Calculated properties

When SrWS<sub>4</sub> (space group I4<sub>1</sub>/a, #88) is calculated with LDA, the hole effective mass (harmonic mean over directions) is 1.209 m_e.
When YWN<sub>3</sub> (space group R3c, #161) (uniaxial strain ∥ [11-20]: -2%) is calculated with r2SCAN, the average transverse strain is 0.899 %.
We ran r2SCAN on Ga5Al2PAs6 (space group R3m) and found that its lattice parameter along the a axis is 3.988 angstrom, its c lattice constant is 68.37 angstrom, its D<sub>calc</sub> is 4.671 g/cm3 and its average distance from each atom to its closest neighbor is 2.432 angstrom.
When V<sub>5</sub>Pd (space group Cmmm, #65) (external pressure of 1.5 GPa) is calculated with MS-PBEl, the average volume per atom is 13.4 Å³/atom.
We ran PBEsol on aluminum diboride (space group P6/mmm, #191) (uniaxial strain ∥ [0001]: -1%) and found that its lowest q = 0 optical phonon frequency ν<sub>opt</sub> (minus sign if imaginary) is 312.0 1/cm.
When titanium disilicide (space group P2<sub>1</sub>/m, #11) is calculated with r²SCAN-L, the mean density of states in a window of roughly ±0.4 eV centred on E<sub>F</sub> is 0.284 states/eV per atom.
When Fe<sub>3</sub>CuNi<sub>2</sub>Ge<sub>2</sub> (space group Fmmm, #69) is calculated with r2SCAN (remark: doubtful), the formation energy is -0.07 eV atom⁻¹.
We ran PBEsol on MnCu<sub>8</sub> (space group I4/mmm, #139) (remark: not the ground state) and found that its C<sub>13</sub> is 141.4 GPa, its C<sub>33</sub> is 188.6 GPa, its C<sub>44</sub> is 89.49 GPa, its maximum local spin moment is 3.551 μB, its Voigt-Reuss-Hill Poisson ratio ν<sub>VRH</sub> is 0.345 and its speed of sound (longitudinal, polycrystalline) is 5.069 km s⁻¹.